Computed values

r2SCAN+U gives Cu3ZnCo4O12 (Im-3) an ε2^inter(0.5 eV) of 1.1, an ε2^inter(0.75 eV) of 0.79, an ε2^inter(1 eV) of 1.1, an ε2^inter(1.25 eV) of 3.2, an ε2^inter(1.5 eV) of 3.8 and an ε2^inter(2 eV) of 5.6.
r2SCAN meta-GGA gives Ta3Rh3Pd2 (Pmmm) a ħω_p (intraband, unscreened) of 4.44 eV, a lowest of the three principal unscreened plasma energies of 3.53 eV, a lowest bulk plasmon energy of 10.04 eV, a total solar absorptance of an opaque surface of 37 %, a light transmittance τv of a 10 nm layer of 13 % and a width of the hyperbolic frequency range of 0.00 eV.
r2SCAN meta-GGA gives V3Mo3Ge2 (R32) a reflectivity for light of wavelength 450 nm of 60 %, a reflectivity for light of wavelength 550 nm of 61 %, a reflectivity for light of wavelength 633 nm of 61 % and a reflectivity for light of wavelength 650 nm of 61 %.
r2SCAN+rVV10 predicts that Tl3InSn3S8 (R-3m) has a ρλ along the worst axis of 29.9 ×10⁻¹⁶ Ω m².